compound  space group  system  method  largest displacement of a host atom [angstrom]
Fe3GaSi2  P6/mmm  neutral C interstitial, 36-atom cell  r2SCAN meta-GGA  0.405
HfW3N2  P4mm  neutral W vacancy (site 2 of 3), 24-atom cell  r2SCAN meta-GGA  0.061
ordered Ba0.75Ca0.25  Fm-3m  Ca_i^0 defect, 32-atom cell  DFT (PBEsol)  1.549
ordered Ga0.25Al0.75As  Cm  As_i^0 defect, 32-atom cell  r2SCAN meta-GGA  0.907
ordered GaAs0.875Sb0.125  P3m1  As_i^0 defect, 48-atom cell  r2SCAN meta-GGA  0.852
Ca2AgGa3Al4  P-4m2  Al_i^0 defect, 30-atom cell  r2SCAN meta-GGA  2.114
Pb3SnS4  R-3m  Sn_i^0 defect, 32-atom cell  r2SCAN meta-GGA  1.367
Rb2Ba3Cu2Sb2S10  C2/m  H_i^0 defect, 38-atom cell  r2SCAN meta-GGA  0.576
Cu6NbWTe8  P-4m2  neutral Te interstitial, 32-atom cell  r2SCAN meta-GGA  2.464
BaTiF5  C2/c  neutral H interstitial, 42-atom cell  r2SCAN meta-GGA  1.128
SnGe9Si2  P-4m2  neutral F interstitial, 48-atom cell  r2SCAN meta-GGA  0.061
Ge5Si  R32  Li_i^0 defect, 48-atom cell  r2SCAN meta-GGA  0.069
SrLaSi3  Cmcm  Si_i^0 defect, 30-atom cell  r2SCAN meta-GGA  0.383
KRhTe2  R-3m  neutral O interstitial, 28-atom cell  r2SCAN meta-GGA  0.251
In2AlP2As  Cm  O_i^0 defect, 36-atom cell  HSE06 hybrid DFT  0.476
La2AgAl7  P-4m2  Al_i^0 defect, 30-atom cell  r2SCAN meta-GGA  1.819
Cd2Sn3ZnO6  Cm  neutral F interstitial, 24-atom cell  r2SCAN+D3(BJ)  0.482
Zr5Sb3S  P-31m  V_Zr^0 defect (17-fold site), 54-atom cell  r2SCAN meta-GGA  0.123
ordered PtS0.5Se1.5  P3m1  S_i^0 defect, 24-atom cell  r2SCAN+D3(BJ)  1.176
Sc2SiS  Cmcm  Si_i^0 defect, 32-atom cell  r2SCAN meta-GGA  0.979
HfTa5N6  P-3m1  N_i^0 defect, 48-atom cell  r2SCAN meta-GGA  0.648
potassium dichloroiodate  R-3m  I_i^0 defect, 28-atom cell  HSE06 hybrid DFT  0.734
ordered In0.875Ga0.125Te  C2  Ga_i^0 defect, 32-atom cell  DFT (PBEsol)  1.127
RaMnTeO6  P312  Ra_i^0 defect, 27-atom cell  r2SCAN meta-GGA  0.531